- 2H-MoS2 in P63/mmc, As substituting for S, 25% As: PBE+D3(BJ) lattice parameter a 3.108 Å, c lattice constant 12.53 Å, mean distance between the dopant and its 3 nearest neighbours 2.671 Å, relative change in volume per atom 1.199 %